Relaxed structures from a DFT study of Te on Si's site at the perfect 60° dislocation in Si (Fd-3m)

They can include metastable forms and reference structures, such as a clean host or a free molecule. Learned potentials proposed many of the starting structures, and made any amorphous part.

The defect in the dipole's cell (Si575Te), relaxed in r2SCAN:
576
Lattice="18.2425 -18.9558 -1.0481 21.6862 18.9558 0.6063 0 0 15.3992" pbc="T T T"
Si 23.829 -0.417 -0.153
Si 17.631 -2.762 -0.056
Si 25.975 0.411 -0.132
Si 19.824 -16.197 0.001
Si 22.109 -15.4 0.017
Si 15.481 -3.599 0.008
Si 22.109 -3.565 -0.021
Si 24.32 -2.755 0.008
Si 15.484 -15.426 0.053
Si 15.639 -13.078 0.124
Si 22.274 -13.034 0.069
Si 24.547 -12.274 0.113
Si 17.844 -12.247 0.081
Si 17.891 -9.889 0.102
Si 24.593 -9.881 0.112
Si 20.102 -9.086 0.082
Si 13.5 -6.836 0.14
Si 20.05 -6.723 0.054
Si 26.841 -6.668 0.14
Si 15.642 -5.952 0.085
Si 22.262 -5.93 0.058
Si 11.299 -3.182 0.14
Si 13.54 -9.154 0.167
Si 26.849 -9.086 0.175
Si 29.091 -5.784 0.216
Si 29.095 -3.332 0.166
Si 11.34 -9.888 0.33
Si 10.895 -0.933 0.329
Si 31.524 -2.638 0.36
Si 9.127 -6.147 0.471
Si 38.795 -0.423 0.505
Si 32.272 -0.343 0.481
Si 34.529 0.403 0.535
Si 6.912 -6.789 0.588
Si 9.144 -3.86 0.581
Si 4.988 -2.743 0.747
Si 34.951 2.738 0.712
Si 30.805 3.819 0.882
Si 33.026 6.76 0.868
Si 5.435 -0.408 0.963
Si 7.71 0.31 1.035
Si 1.143 0.419 0.965
Si 30.813 6.108 0.99
Si 8.402 2.619 1.132
Si 28.597 9.859 1.12
Si 28.681 3.063 1.316
Si 10.844 3.287 1.343
Si 10.842 5.74 1.299
Si 26.446 6.779 1.281
Si 13.086 9.055 1.321
Si 26.404 9.11 1.268
Si 24.297 13.075 1.336
Si 29.076 0.8 1.385
Si 17.674 5.911 1.43
Si 24.292 5.924 1.37
Si 13.094 6.631 1.362
Si 19.884 6.71 1.423
Si 19.833 9.074 1.393
Si 15.34 9.859 1.374
Si 22.042 9.882 1.363
Si 22.091 12.242 1.385
Si 15.386 12.254 1.374
Si 17.658 13.022 1.409
Si 24.453 15.426 1.409
Si 15.624 2.723 1.497
Si 22.295 2.737 1.537
Si 17.832 3.546 1.513
Si 24.443 3.571 1.469
Si 17.826 15.39 1.458
Si 20.11 16.192 1.467
Si 13.979 -0.459 1.676
Si 20.537 -0.418 1.739
Si 16.118 0.386 1.668
Si 27.144 -0.338 1.845
Si 22.712 0.398 1.753
Si 18.758 -15.397 1.937
Si 18.758 -3.57 1.886
Si 14.379 -2.81 1.927
Si 20.943 -2.765 1.881
Si 16.523 -16.236 1.958
Si 18.93 -13.038 1.996
Si 21.169 -12.238 1.994
Si 21.22 -9.872 2.007
Si 16.797 -9.097 2.033
Si 23.457 -9.086 2.027
Si 16.739 -6.745 2.011
Si 23.418 -6.708 1.995
Si 18.923 -5.93 1.971
Si 25.653 -5.901 2.041
Si 12.366 -3.908 2.044
Si 25.541 -3.52 1.966
Si 27.78 -2.64 2.03
Si 14.582 -12.261 2.059
Si 14.613 -9.925 2.089
Si 27.975 -9.928 2.119
Si 12.436 -6.191 2.117
Si 30.231 -6.637 2.155
Si 10.237 -9.165 2.292
Si 32.517 -5.886 2.25
Si 32.639 -3.5 2.285
Si 34.987 -2.762 2.347
Si 31.245 0.678 2.341
Si 10.23 -6.865 2.357
Si 35.525 -0.435 2.449
Si 5.864 -5.963 2.536
Si 8.126 -2.952 2.54
Si 37.783 0.381 2.455
Si 5.938 -3.636 2.638
Si 33.973 3.614 2.662
Si 10.848 -0.899 2.774
Si 31.774 2.928 2.756
Si 34.063 5.943 2.765
Si 2.187 -0.389 2.89
Si 4.477 0.409 2.931
Si 8.57 -0.67 2.954
Si 4.955 2.745 2.99
Si 29.714 6.823 2.955
Si 29.698 9.127 3.017
Si 7.301 3.465 3.059
Si 7.421 5.855 3.094
Si 27.549 6.036 3.201
Si 9.71 6.594 3.202
Si 11.965 9.892 3.232
Si 25.311 9.924 3.189
Si 25.345 12.255 3.235
Si 12.151 2.622 3.324
Si 27.641 3.708 3.313
Si 14.285 5.874 3.308
Si 16.518 6.69 3.342
Si 23.19 6.728 3.296
Si 16.479 9.07 3.307
Si 23.135 9.083 3.275
Si 18.715 9.863 3.317
Si 18.767 12.231 3.329
Si 21.006 13.036 3.319
Si 25.553 2.783 3.407
Si 14.398 3.491 3.386
Si 21.17 3.557 3.443
Si 21.005 5.916 3.351
Si 21.184 15.396 3.38
Si 23.425 16.233 3.358
Si 12.693 0.303 3.504
Si 18.989 2.746 3.462
Si 17.224 -0.425 3.637
Si 19.386 0.399 3.634
Si 23.897 -0.403 3.714
Si 26.054 0.473 3.743
Si 22.109 -3.56 3.828
Si 17.638 -2.768 3.802
Si 19.825 -16.194 3.853
Si 15.477 -15.432 3.896
Si 22.107 -15.393 3.867
Si 22.274 -13.028 3.918
Si 17.845 -12.251 3.931
Si 20.102 -9.086 3.93
Si 20.05 -6.722 3.901
Si 15.643 -5.956 3.941
Si 22.263 -5.927 3.906
Si 15.491 -3.602 3.853
Si 11.224 -2.999 3.853
Si 24.323 -2.749 3.858
Si 15.636 -13.078 3.965
Si 24.547 -12.267 3.96
Si 17.891 -9.891 3.951
Si 24.594 -9.876 3.961
Si 13.546 -9.182 4.046
Si 26.851 -9.082 4.025
Si 13.514 -6.871 4.045
Si 26.841 -6.658 3.986
Si 29.093 -5.773 4.05
Si 29.083 -3.325 4.006
Si 11.34 -9.904 4.185
Si 31.515 -2.655 4.203
Si 9.137 -6.095 4.309
Si 32.117 -0.33 4.262
Si 34.44 0.4 4.345
Si 6.923 -6.752 4.43
Si 9.137 -3.797 4.405
Si 38.814 -0.43 4.367
Si 5.013 -2.745 4.611
Si 34.938 2.731 4.554
Si 30.808 3.782 4.748
Si 33.018 6.744 4.723
Si 1.137 0.423 4.815
Si 30.805 6.081 4.841
Si 5.535 -0.42 4.852
Si 7.88 0.289 4.971
Si 8.434 2.625 4.992
Si 28.599 9.895 4.962
Si 26.42 6.862 5.087
Si 26.392 9.174 5.096
Si 10.859 3.294 5.202
Si 10.848 5.743 5.155
Si 24.292 5.948 5.219
Si 13.098 6.63 5.216
Si 13.089 9.053 5.175
Si 19.832 9.076 5.24
Si 15.343 9.856 5.227
Si 22.042 9.887 5.205
Si 15.391 12.248 5.228
Si 22.093 12.247 5.232
Si 24.301 13.077 5.18
Si 15.612 2.723 5.345
Si 28.721 2.966 5.261
Si 24.442 3.594 5.313
Si 17.672 5.908 5.28
Si 19.882 6.711 5.271
Si 17.663 13.015 5.261
Si 17.833 15.38 5.312
Si 24.468 15.429 5.263
Si 20.114 16.188 5.318
Si 22.297 2.754 5.379
Si 17.826 3.541 5.366
Si 13.848 -0.502 5.5
Si 16.015 0.376 5.505
Si 20.544 -0.415 5.575
Si 22.702 0.411 5.577
Si 18.764 -3.571 5.741
Si 20.947 -2.761 5.732
Si 27.241 -0.327 5.719
Si 16.519 -16.233 5.805
Si 18.758 -15.399 5.79
Si 18.929 -13.039 5.848
Si 21.169 -12.239 5.847
Si 23.418 -6.706 5.846
Si 18.933 -5.929 5.823
Si 12.295 -3.736 5.808
Si 25.541 -3.512 5.816
Si 14.383 -2.81 5.766
Si 14.6 -12.274 5.914
Si 14.633 -9.948 5.948
Si 21.219 -9.871 5.858
Si 16.804 -9.094 5.884
Si 23.458 -9.086 5.879
Si 16.749 -6.74 5.862
Si 12.39 -6.06 5.933
Si 25.653 -5.894 5.89
Si 27.789 -2.646 5.883
Si 27.976 -9.922 5.97
Si 30.23 -6.621 6.001
Si 10.242 -9.14 6.131
Si 32.519 -5.881 6.098
Si 32.644 -3.492 6.134
Si 10.223 -6.838 6.196
Si 34.988 -2.761 6.192
Si 31.377 0.652 6.243
Si 35.484 -0.427 6.263
Si 37.765 0.385 6.291
Si 5.881 -5.95 6.392
Si 8.188 -2.947 6.414
Si 29.095 0.887 6.401
Si 5.983 -3.621 6.503
Si 34.011 3.624 6.521
Si 31.824 2.938 6.611
Si 34.079 5.951 6.615
Si 2.171 -0.392 6.725
Si 4.44 0.418 6.743
Si 4.953 2.749 6.832
Si 29.707 6.859 6.785
Si 8.773 -0.723 6.912
Si 7.301 3.479 6.899
Si 7.42 5.865 6.94
Si 29.701 9.158 6.855
Si 27.566 3.901 7.043
Si 27.5 6.186 7.011
Si 25.307 9.952 7.035
Si 9.71 6.601 7.051
Si 23.186 6.75 7.141
Si 23.133 9.102 7.122
Si 11.964 9.9 7.08
Si 25.353 12.279 7.086
Si 12.155 2.592 7.183
Si 25.558 2.8 7.235
Si 14.396 3.481 7.242
Si 14.284 5.865 7.162
Si 21.007 5.924 7.199
Si 16.517 6.686 7.194
Si 16.479 9.066 7.159
Si 18.716 9.859 7.169
Si 18.768 12.226 7.182
Si 21.006 13.031 7.17
Si 21.179 15.39 7.232
Si 23.417 16.227 7.204
Si 18.996 2.75 7.311
Si 21.176 3.565 7.291
Si 12.758 0.279 7.429
Si 17.226 -0.417 7.457
Si 23.826 -0.397 7.541
Si 19.402 0.404 7.472
Si 25.962 0.454 7.543
Si 17.633 -2.759 7.646
Si 19.827 -16.199 7.705
Si 22.112 -15.4 7.719
Si 15.483 -3.594 7.709
Si 22.112 -3.557 7.679
Si 24.321 -2.735 7.706
Si 15.494 -15.431 7.757
Si 15.642 -13.08 7.825
Si 22.276 -13.032 7.77
Si 24.55 -12.27 7.813
Si 17.847 -12.247 7.783
Si 17.893 -9.888 7.803
Si 24.596 -9.875 7.813
Si 20.104 -9.083 7.783
Si 13.504 -6.828 7.839
Si 20.053 -6.719 7.755
Si 26.844 -6.65 7.836
Si 15.646 -5.947 7.786
Si 22.265 -5.923 7.758
Si 11.302 -3.176 7.84
Si 13.546 -9.145 7.865
Si 26.852 -9.076 7.876
Si 29.097 -5.762 7.902
Si 29.096 -3.306 7.862
Si 11.346 -9.872 8.027
Si 10.895 -0.928 8.03
Si 31.538 -2.641 8.057
Si 9.13 -6.136 8.171
Si 38.8 -0.425 8.216
Si 32.233 -0.334 8.158
Si 34.508 0.392 8.221
Si 6.914 -6.773 8.289
Si 9.146 -3.851 8.281
Si 4.989 -2.744 8.448
Si 34.964 2.727 8.409
Si 30.806 3.862 8.554
Si 33.033 6.779 8.56
Si 5.436 -0.409 8.664
Si 7.711 0.31 8.735
Si 1.149 0.415 8.671
Si 30.817 6.145 8.668
Si 8.402 2.618 8.832
Si 28.595 9.879 8.816
Si 29.045 0.936 8.858
Si 28.643 3.195 8.934
Si 26.392 6.903 8.94
Si 10.844 3.287 9.043
Si 10.843 5.74 8.999
Si 13.088 9.056 9.022
Si 26.376 9.202 8.952
Si 24.298 13.074 9.035
Si 24.45 3.613 9.141
Si 17.677 5.913 9.131
Si 24.28 5.963 9.061
Si 13.095 6.631 9.063
Si 19.886 6.715 9.121
Si 19.834 9.078 9.093
Si 15.343 9.858 9.076
Si 22.043 9.888 9.059
Si 22.092 12.245 9.085
Si 15.39 12.252 9.079
Si 17.663 13.019 9.112
Si 24.454 15.425 9.11
Si 15.626 2.724 9.199
Si 22.309 2.758 9.229
Si 17.834 3.548 9.216
Si 17.831 15.387 9.164
Si 20.115 16.189 9.172
Si 13.98 -0.456 9.379
Si 20.561 -0.403 9.445
Si 16.119 0.389 9.372
Si 27.196 -0.276 9.492
Si 22.742 0.422 9.463
Si 18.761 -15.396 9.641
Si 18.766 -3.562 9.588
Si 14.382 -2.806 9.628
Si 20.952 -2.753 9.583
Si 16.526 -16.237 9.665
Si 18.933 -13.036 9.698
Si 21.171 -12.234 9.695
Si 21.224 -9.866 9.707
Si 16.799 -9.094 9.733
Si 23.462 -9.077 9.728
Si 16.743 -6.74 9.711
Si 23.426 -6.695 9.694
Si 18.928 -5.923 9.671
Si 25.661 -5.878 9.739
Si 12.369 -3.902 9.744
Si 25.554 -3.49 9.664
Si 27.793 -2.597 9.725
Si 14.582 -12.259 9.758
Si 14.615 -9.922 9.787
Si 27.975 -9.925 9.818
Si 12.441 -6.184 9.817
Si 30.228 -6.624 9.85
Si 10.244 -9.148 9.989
Si 32.517 -5.883 9.951
Si 32.635 -3.496 9.992
Si 34.983 -2.762 10.049
Si 31.166 0.702 9.974
Si 10.235 -6.85 10.057
Si 35.499 -0.432 10.145
Si 5.864 -5.96 10.24
Si 8.126 -2.95 10.242
Si 37.767 0.382 10.157
Si 5.938 -3.634 10.341
Si 33.983 3.617 10.349
Si 31.783 2.924 10.394
Si 10.848 -0.897 10.475
Si 34.062 5.946 10.454
Si 2.191 -0.394 10.596
Si 4.479 0.407 10.633
Si 29.722 6.857 10.634
Si 8.57 -0.669 10.656
Si 4.956 2.744 10.692
Si 29.706 9.156 10.715
Si 7.302 3.464 10.759
Si 27.509 3.969 10.788
Si 7.422 5.855 10.794
Si 27.506 6.235 10.851
Si 9.71 6.596 10.901
Si 11.962 9.898 10.928
Si 25.304 9.943 10.906
Si 25.342 12.268 10.948
Si 12.152 2.622 11.024
Si 14.287 5.874 11.009
Si 16.52 6.69 11.044
Si 23.183 6.743 10.994
Si 16.481 9.07 11.01
Si 23.131 9.094 10.977
Si 18.718 9.862 11.02
Si 18.769 12.229 11.034
Si 21.009 13.033 11.023
Si 25.543 2.824 11.074
Si 14.399 3.492 11.087
Si 21.179 3.564 11.139
Si 21.004 5.922 11.051
Si 21.185 15.393 11.086
Si 23.429 16.225 11.064
Si 12.692 0.304 11.205
Si 18.997 2.749 11.162
Si 17.231 -0.423 11.338
Si 19.396 0.403 11.336
Si 23.978 -0.358 11.415
Si 26.161 0.534 11.447
Si 22.13 -3.537 11.528
Si 17.64 -2.767 11.502
Si 19.826 -16.194 11.554
Si 15.473 -15.427 11.595
Si 22.107 -15.392 11.567
Si 22.275 -13.027 11.618
Si 17.845 -12.246 11.63
Si 20.107 -9.078 11.63
Si 20.06 -6.711 11.6
Si 15.641 -5.96 11.641
Si 22.274 -5.91 11.606
Si 15.492 -3.604 11.553
Si 11.223 -2.999 11.554
Si 24.35 -2.719 11.563
Si 15.635 -13.074 11.664
Si 24.548 -12.266 11.659
Si 17.894 -9.885 11.651
Si 24.595 -9.875 11.66
Si 13.539 -9.191 11.745
Si 26.85 -9.079 11.723
Si 13.511 -6.878 11.744
Si 26.841 -6.654 11.685
Si 29.091 -5.766 11.748
Si 29.081 -3.319 11.703
Si 11.329 -9.915 11.881
Si 31.496 -2.648 11.901
Si 32.051 -0.311 11.93
Si 9.137 -6.095 12.011
Si 34.397 0.414 12.031
Si 6.923 -6.753 12.134
Si 9.136 -3.797 12.107
Si 38.806 -0.429 12.066
Si 34.934 2.734 12.247
Si 5.013 -2.745 12.314
Si 30.894 3.777 12.414
Si 33.006 6.726 12.414
Si 1.132 0.423 12.513
Si 30.775 6.077 12.528
Si 5.536 -0.421 12.555
Si 7.881 0.289 12.673
Si 8.435 2.624 12.693
Si 28.6 9.893 12.668
Te 28.607 2.723 12.781
Si 26.406 6.872 12.811
Si 26.39 9.182 12.816
Si 10.859 3.295 12.902
Si 10.848 5.744 12.853
Si 24.282 5.955 12.917
Si 13.098 6.633 12.914
Si 13.087 9.058 12.873
Si 19.833 9.074 12.945
Si 15.341 9.859 12.927
Si 22.044 9.883 12.914
Si 22.094 12.243 12.939
Si 15.388 12.251 12.93
Si 24.304 13.069 12.898
Si 15.614 2.722 13.045
Si 24.448 3.607 13.002
Si 17.673 5.907 12.982
Si 19.884 6.71 12.975
Si 17.66 13.017 12.962
Si 17.828 15.383 13.015
Si 24.47 15.423 12.973
Si 20.11 16.187 13.02
Si 22.306 2.756 13.075
Si 17.829 3.54 13.065
Si 13.847 -0.506 13.199
Si 16.014 0.374 13.203
Si 20.569 -0.409 13.27
Si 22.737 0.417 13.273
Si 18.769 -3.568 13.439
Si 20.954 -2.758 13.43
Si 16.513 -16.231 13.504
Si 18.753 -15.397 13.487
Si 18.928 -13.039 13.546
Si 21.167 -12.239 13.545
Si 23.417 -6.71 13.545
Si 18.935 -5.927 13.521
Si 12.293 -3.743 13.507
Si 25.545 -3.527 13.518
Si 14.38 -2.815 13.464
Si 27.262 -0.376 13.461
Si 14.592 -12.276 13.612
Si 14.63 -9.95 13.647
Si 21.218 -9.872 13.556
Si 16.803 -9.094 13.583
Si 23.456 -9.088 13.577
Si 16.75 -6.74 13.561
Si 12.386 -6.069 13.633
Si 25.652 -5.907 13.595
Si 27.795 -2.674 13.597
Si 27.975 -9.923 13.667
Si 30.224 -6.62 13.702
Si 10.236 -9.157 13.832
Si 32.51 -5.872 13.796
Si 32.632 -3.481 13.834
Si 10.219 -6.851 13.895
Si 34.974 -2.751 13.89
Si 35.459 -0.416 13.952
Si 37.747 0.39 13.982
Si 31.399 0.62 13.969
Si 5.881 -5.955 14.096
Si 8.187 -2.949 14.116
Si 5.982 -3.625 14.205
Si 33.993 3.62 14.21
Si 31.802 2.908 14.332
Si 34.068 5.945 14.314
Si 2.169 -0.39 14.423
Si 4.438 0.42 14.441
Si 29.189 0.446 14.476
Si 4.954 2.75 14.532
Si 29.715 6.825 14.499
Si 8.772 -0.726 14.613
Si 7.301 3.479 14.599
Si 7.42 5.865 14.639
Si 29.696 9.133 14.556
Si 27.522 6.108 14.694
Si 9.709 6.602 14.749
Si 23.137 9.089 14.831
Si 11.961 9.902 14.778
Si 25.32 9.921 14.77
Si 25.359 12.257 14.804
Si 12.154 2.59 14.882
Si 25.497 2.741 14.934
Si 14.395 3.481 14.939
Si 27.511 3.812 14.879
Si 14.283 5.866 14.86
Si 21.009 5.917 14.903
Si 16.516 6.686 14.893
Si 23.191 6.735 14.853
Si 16.477 9.066 14.858
Si 18.714 9.858 14.869
Si 18.766 12.226 14.883
Si 21.003 13.03 14.872
Si 21.177 15.39 14.931
Si 23.413 16.23 14.905
Si 18.999 2.746 15.01
Si 21.182 3.557 14.991
Si 12.756 0.276 15.127
Si 17.226 -0.42 15.15
Si 19.404 0.399 15.161
